{"compound": "HfTa4C5", "space_group": "R-3m", "method": "PET-OMAD-S (machine-learned potential)", "G_VRH [GPa]": 166.7, "Young's modulus (Voigt–Reuss–Hill average) [GPa]": 420.0, "elastic stiffness constant C11 [GPa]": 502.8, "elastic stiffness constant C12 [GPa]": 162.7, "elastic stiffness constant C13 [GPa]": 210.3, "elastic stiffness constant C33 [GPa]": 451.2, "expt.": "HfTa4C5 (Fm-3m): Young's modulus 459 GPa (ceramic, hot-pressed, 6.6% porosity)"}
{"compound": "Sr2AsF", "space_group": "P4/mmm", "method": "LDA", "remark": "doubtful", "G_VRH [GPa]": 34.12, "Young's modulus (Voigt–Reuss–Hill average) [GPa]": 84.28, "elastic stiffness constant C11 [GPa]": 120.1, "elastic stiffness constant C12 [GPa]": 46.28, "elastic stiffness constant C13 [GPa]": 12.60, "elastic stiffness constant C33 [GPa]": 102.1}